Calculated properties

Cd4HgTe5 (space group Imm2) was studied in PBE (remark: doubtful: it includes the strain energy of another functional's geometry), where its formation energy per atom equals -0.38 eV/atom. Within SevenNet-0+D3(BJ) (machine-learned potential), a neutral vacant W site (next to 4 S and 2 Se) in Mo$_{2}$W$_{2}$S$_{7}$Se (space group Cm) (24-atom cell, from the pure elements) is found to have a formation energy E$_{f}$ of 4.63 eV.